First-principles data

Crystal  System  Theory  Remark  Result
H-terminated Ge(100)-(2×1) (one H per dimer atom)  etch step (*Ge)2(*GeH)GeH + HF(g) + NH3(g) → (*Ge)2(*GeH)GeF + H2(g) + NH3(g) (HF replacing H, with NH3 as the proton's relay), 1.28 nm² cell  transition-state theory on HSE06-D3(BJ)//r²SCAN+rVV10 with a ωB97M-V cluster correction  r2SCAN+rVV10 missed its lab check on barriers  log10 of the rate constant of crossing the barrier in s⁻¹ (from the adsorbed state, 25 °C) -11.2; log10 of the rate constant of crossing the barrier in s⁻¹ (from the adsorbed state, 250 °C) -0.9; log10 of the rate constant of crossing the barrier in s⁻¹ (from the adsorbed state, 600 °C) 4.6
the gas-phase dissociative electron attachment e⁻ + CoO → Co + O⁻  -  PBE0-D3(BJ)//ωB97X-D3(BJ)  not checked against measurements  thermochemical threshold energy at 0 K 2.53 eV
gaseous Y(OMe)2  name: dimethoxoyttrium  binary-encounter-Bethe (BEB) theory on Hartree-Fock orbitals with an ωB97M-V threshold  not checked against measurements; Hartree-Fock's electronic state may differ from DFT's  peak total electron-impact ionization cross section 13.6 Å²; electron energy at the peak of the ionization cross section 74 eV
S substituting for Si at the metastable form of the coincidence interface of Si-terminated NiSi2(111) with N-terminated TiN(111)  substituting for Si 2.1 Å from the interface plane, one solute atom per 0.88 nm², matched at 7:12 surface cells, rotated by 10.9°, TiN strained by -2.8% and -2.8%  r²SCAN  not checked against measurements; an idealized interface, with no sites tried inside the TiN; the clean interface may be only metastable  segregation energy from a substitutional site in bulk NiSi2 (negative if bound) -0.76 eV